| formula | symmetry | case | theory | remark | result |
|---|---|---|---|---|---|
| amorphous InGaZnO4 with 6.9 OH per nm² | - | Zr atom (in C12H33N4Zr; bonded to 4 N, and to 2 O of the surface) of reacted Zr(NEtMe)4 (turned into C12H33N4Zr (with H from the slab, on Ga and O)), coverage 0.43 per nm² | r²SCAN ΔSCF on r²SCAN+rVV10 geometries | not checked against measurements; one small patch, and a learned potential made the glass; the surface is metastable, as it has a lower form; other products may be lower; less sure for a transition metal in a compound | core-level Zr 3d5/2 binding-energy shift (relative to Zr bonded to 4 N in gaseous Zr(NEtMe)4) 0.19 eV; initial-state part of the Zr 3d5/2 shift (relative to Zr bonded to 4 N in gaseous Zr(NEtMe)4) 0.94 eV; final-state (screening) part of the Zr 3d5/2 shift (relative to Zr bonded to 4 N in gaseous Zr(NEtMe)4) -0.75 eV |
| m-phase (P21/c) HfO2(001) capacitor with Pt(110) top and bottom electrodes shorted together | - | d = 8 cation planes, strain-clamped to the polar phase, the 2-fold a axis along the polar phase's long axis, fcc Pt coherently strained to it, sharp single-domain model | r²SCAN+rVV10 | not checked against measurements; the electrode is strained by up to 6.2%; an electrode reconstructed | normal component of the zero-field polarization for the geometry of the film's central layers, measured from centrosymmetric cubic fluorite 0.0 μC/cm2; electric flux density D at mid-thickness of the film 0.0 μC/cm2; through-thickness strain in the middle of the film relative to bulk strained to the same in-plane lattice 0.3 % |
| N-doped m-Hf0.5Zr0.5O2 (P21/c), 3.12% of anion sites substituted, with 1.56% compensating O vacancies | - | epitaxially strained to the (001) plane of the polar phase at -2% biaxial strain, in its own lowest-energy orientation, single Hf16Zr16O61N2 SQS | DFT-LDA | not checked against measurements | tr(ε^S)/3 (static, relative) 17.6; strain-clamped static relative permittivity normal to the film, longest cell axis out of plane and unique twofold axis in plane 15.4; mean electronic dielectric constant 5.26; smallest principal component of the clamped static dielectric tensor 15.1; intermediate principal value of the clamped static dielectric tensor 18.5; ε_max^S (static, largest principal value) 19.1 |
| aqueous conversion of [Co(C4H5NO4)(H2O)3] (octahedral, quartet, ligand bound by 1 amine N and 2 carboxyl O) to [Co(C4H5NO4)(H2O)4] (octahedral, quartet, ligand bound by 1 amine N and 1 carboxyl O) | - | balanced by liquid water; ligand, in any protonation state: L-aspartate | ωB97M-V/SMD//B3LYP-D4 with 12 explicit outer waters and a learned potential's vibrations | not checked against measurements; unsure by about 10 kJ/mol | change in standard Gibbs free energy at 25 °C 35.0 kJ/mol |
| amorphous In-Zn-O with In:Zn = 5:1 | - | hydroxyl's O at interstitial H (charge +1) | LAK with a full core hole on r²SCAN geometries | such values missed their lab check; a learned potential made the glass; some sites include a lasting rearrangement of the glass | site-averaged O K-edge XANES onset energy (28 sites, 0.25 Mb cross-section criterion, 1 eV broadening, energy scale aligned with the measured ZnO peak) 533.22 eV; min E_onset of the O K edge (28 sites, σ_abs = 0.25 Mb, broadening 1 eV, aligned to exp. ZnO peak) 532.78 eV; upper end of the range of oxygen K-edge onsets across 28 sites (defined at 0.25 Mb, 1 eV spectral broadening, energy axis calibrated with the measured ZnO peak) 533.85 eV; standard deviation (1σ) of the O K-edge absorption onset over 28 sites 0.28 eV; mean O K-edge leading-edge position at 0.25 Mb for the 6 sites with 2 In and 1 Zn in the first coordination shell (1 eV broadening, calibrated to the experimental ZnO peak position) 533.29 eV; mean O K-edge NEXAFS onset of the 17 sites having 3 In as bonded neighbours (threshold of 0.25 Mb, spectra broadened by 1 eV and calibrated to the experimental peak of ZnO) 533.24 eV |
| TiSi2(131) surface step CH3NC(ad) → CH2NC(ad) + H(ad) (Strukturbericht C54, Si/Ti-terminated, cell edges a < b < c) | - | - | RPBE//rev-vdW-DF2 | - | activation barrier relative to the adsorbed reactant 1.02 eV |
| vacuum-separated HfO2 (111) slab containing 6 cation planes and constructed from the non-centrosymmetric orthorhombic structure (space group Pca2_1) | - | polar axis c, with 1 × (OH⁻ added on the positive face and H⁺ added on the negative face), doped with 2 N for O and 1 O vacancy per 45 Å² cell, dopants in the outermost cation layer at the polarization's negative face | r²SCAN on r²SCAN+rVV10 geometries | not checked against measurements; includes a lasting rearrangement of the host | N solution energy E_sol (NH3 as source, H2O as by-product) 2.441 eV per N |
| wurtzite AlN | P63mc | Ge on Al's site next to Ti on Al's site, charge -1, spin 1/2, about Cs symmetry, nucleus: Ge with 3 N at 1.96 to 1.98 Å and 1 Ti at 2.62 Å, part of the defect, 2.62 Å from the atom with the most spin | r²SCAN on HSE06 geometries | the isotropic part lacks core polarization | ⁷³Ge Fermi contact hyperfine interaction 59.8 MHz; ⁷³Ge axial hyperfine parameter b (defined by A∥ = a + 2b) 1.72 MHz |
| amorphous In-Ga-Zn-O (In:Ga:Zn = 10:1:1) | - | O atom (bonded to 2 In and 1 Zn; 2.63 Å from the defect) at interstitial H (charge +1; as a hydroxyl; nearest metals In at 2.7 Å, In at 2.7 Å, In at 2.9 Å, Zn at 3.1 Å and In at 3.1 Å) | HSE06 on r²SCAN geometries | such values missed their lab check; a learned potential made the glass | nuclear quadrupole coupling constant C_Q of ¹⁷O 4.09 MHz |
| Co(0001) surface, no adsorbates or surface termination groups | - | reaction SiH2Cl* → SiH2* + Cl* (further dissociation; following SiH2Cl2 → SiH2Cl* + Cl*; the grafted Si is bonded to three Co of the surface), 0.84 nm² supercell | rev-vdW-DF2//r²SCAN+rVV10 | not checked against measurements | reaction barrier 0.19 eV; backward reaction barrier 0.36 eV |
| TaN | P-62m, No. 189 | S at a vacancy trap on the N sublattice, sulfur with 5 Ta and 2 N in its coordination shell | r2SCAN meta-GGA | - | lowest of the three local vibrational mode energies of S (host atoms fixed) 56 meV; S vibrational energy ħω (middle of three modes, frozen host lattice) 61 meV; ħω_max of the three S modes (fixed host) 63 meV |
| amorphous In-Ga oxide (In:Ga = 1:5) | - | O atom (bonded to 3 Ga at 1.87 to 2.27 Å), defect-free, quenched sample 7 | LAK on r²SCAN geometries | such values missed their lab check; a learned potential made the glass | nuclear quadrupole coupling constant C_Q of ¹⁷O 5.54 MHz |